Calculated properties

When MgSr$_{2}$N$_{2}$ (I4/mmm, No. 139) is calculated with r2SCAN, the magnetization M is 0.0 μB per atom.